Calculations on V_O plus 2 N replacing 2 neighboring O, near the a-HfO2/a-In2O3 heterointerface (at a depth of 1.0 Å in amorphous HfO2 from interface 1) with TASK (remark: one site in one model; one charge is only metastable; involves a charge at which two N have bonded as N2 or its anion; the defect moves or rebonds away from this site; a nearby site is lower; a lower state of another sort isn't counted; includes a wider rearrangement of the stack; an unsure charge correction; its depth differs with its charge; the same calculation in HSE06 missed its lab check) yield an E(+5/+4) − EV, with EV of amorphous In2O3 of 3.36 eV.